Relaxed structures from a DFT study of these cases:
- bulk wurtzite Al0.67Sc0.33N; ordered alloy with zigzag chains of the rarer cation, stress-free
- bulk rock-salt TiN; stress-free
- a shorted capacitor of wurtzite Al0.67Sc0.33N (0001) between Ti-ended TiN(111) electrodes; 8 cation planes thick, ordered alloy with zigzag chains of the rarer cation, rock-salt TiN strained to fit the film, abrupt single-domain model

They can include metastable forms, forms that only their symmetry keeps from distorting, and reference structures, such as a clean host or a free molecule. Many lattices were held, and may come from another functional. Learned potentials proposed many of the starting structures, and made any amorphous part.

A periodic stack of film and electrode (32 Al, 1 H, 72 N, 16 Sc and 32 Ti atoms), relaxed in r2SCAN+rVV10 with its third lattice vector free:
153
Lattice="5.6364 0 0 0 9.8101 0 0.1773 -4.8959 30.0682" pbc="T T T"
N 0.148 6.752 1.743
N 2.96 7.964 1.747
N 2.973 1.862 1.756
N 0.157 3.048 1.75
N 5.484 0.006 2.123
N 2.671 4.912 2.104
Sc 1.987 0.016 2.165
Sc 4.804 4.89 2.163
Al 4.718 8.143 2.311
Al 4.705 1.706 2.44
Al 1.891 3.218 2.44
Al 1.881 6.597 2.423
H 4.052 7.018 3.934
N 4.549 7.869 4.237
N 4.628 1.793 4.308
N 1.805 3.099 4.302
N 1.832 6.722 4.298
N 2.045 0.019 4.415
N 4.904 4.911 4.412
Sc 5.594 -0.003 4.705
Sc 2.809 4.872 4.76
Al 2.843 1.672 4.921
Al 0.036 3.236 4.918
Al 0.12 6.49 4.969
Al 2.744 8.198 4.975
N 5.487 -0.01 6.845
N 2.907 1.776 6.787
N 0.092 3.133 6.788
N 0.105 6.688 6.8
N 2.908 8.055 6.805
N 2.689 4.911 6.911
Sc 1.916 0.023 7.359
Al 4.696 1.664 7.385
Al 1.881 3.24 7.401
Sc 4.758 4.899 7.365
Al 1.893 6.575 7.422
Al 4.7 8.149 7.41
N 4.634 1.76 9.264
N 1.814 3.134 9.274
N 1.813 6.678 9.287
N 4.631 8.044 9.277
N 2.019 0.003 9.464
N 4.849 4.904 9.47
Sc 5.582 0.001 9.91
Al 2.849 1.682 9.907
Al 5.666 3.216 9.907
Sc 2.766 4.903 9.89
Al 5.664 6.589 9.917
Al 2.845 8.134 9.915
N 2.925 -1.778 11.781
N 2.928 1.78 11.776
N 0.108 3.118 11.776
N 0.105 6.687 11.782
N 5.512 -0.002 12.013
N 2.693 4.904 12
Al 4.696 -1.695 12.441
Sc 1.977 0.002 12.387
Al 4.698 1.693 12.438
Al 1.881 3.21 12.433
Sc 4.794 4.901 12.377
Al 1.88 6.598 12.434
N 4.612 -1.801 14.301
N 4.612 1.797 14.298
N 1.795 3.104 14.294
N 1.795 6.702 14.295
N 2.055 -0.002 14.499
N 4.873 4.902 14.49
Sc 5.577 -0.002 14.836
Sc 2.761 4.903 14.831
Al 2.846 -1.69 14.96
Al 2.847 1.685 14.959
Al 5.665 3.216 14.957
Al 5.665 6.587 14.956
N 2.913 -1.805 16.834
N 2.915 1.802 16.833
N 5.733 3.101 16.831
N 5.733 6.705 16.831
N 5.446 0 16.903
N 2.629 4.905 16.898
Sc 1.91 -0.001 17.418
Sc 4.728 4.904 17.418
Al 4.696 -1.654 17.458
Al 4.696 1.651 17.462
Al 1.878 3.254 17.457
Al 1.877 6.553 17.46
Ti 0.502 -2.474 20.028
Ti 3.332 -2.435 20.03
Ti 4.778 -0.008 19.99
Ti 3.32 2.43 20.027
Ti 0.514 2.47 20.03
Ti 1.96 4.898 19.991
Ti 1.935 -0.003 20.189
Ti 4.753 4.901 20.188
N 4.745 -1.632 21.245
N 1.927 3.273 21.245
N 1.918 -1.653 21.26
N 0.51 0.829 21.254
N 3.361 0.815 21.256
N 4.736 3.252 21.26
N 0.542 5.72 21.255
N 3.328 5.734 21.254
Ti 1.929 -3.273 22.49
Ti 4.748 -3.262 22.5
Ti 0.51 -0.817 22.495
Ti 3.346 -0.821 22.498
Ti 1.93 1.643 22.5
Ti 4.747 1.632 22.49
Ti 0.527 4.084 22.498
Ti 3.328 4.088 22.495
N 0.518 -2.452 23.791
N 3.335 -2.455 23.797
N 1.928 -0.001 23.792
N 4.746 0 23.784
N 0.517 2.449 23.797
N 3.336 2.453 23.791
N 1.927 4.905 23.784
N 4.746 4.904 23.792
Ti 1.92 -1.64 25.072
Ti 4.745 -1.627 25.085
Ti 0.508 0.806 25.085
Ti 3.343 0.813 25.087
Ti 1.927 3.276 25.085
Ti 4.739 3.264 25.072
Ti 0.524 5.718 25.085
Ti 3.326 5.712 25.084
N 1.942 -3.278 26.335
N 4.735 -3.272 26.292
N 0.503 -0.83 26.326
N 3.333 -0.789 26.31
N 1.917 1.635 26.293
N 4.761 1.628 26.337
N 0.515 4.116 26.309
N 3.321 4.074 26.324
Ti 0.51 -2.48 27.497
Ti 3.345 -2.392 27.499
Ti 1.909 0.003 27.494
Ti 3.33 2.426 27.499
Ti 0.529 2.515 27.5
Ti 4.726 4.906 27.493
Ti 4.753 0 27.57
Ti 1.935 4.907 27.569
N 1.902 -1.767 29.142
N 4.72 -3.104 29.161
N 1.908 1.787 29.167
N 4.725 3.149 29.158
N 4.971 0.007 29.855
Al 5.791 1.674 29.946
N 2.157 4.93 29.866
Sc 5.718 -4.864 29.96
Al 2.974 -3.212 29.963
Al 5.788 -1.659 29.961
Sc 2.895 0.015 29.977
Al 2.959 3.253 29.951
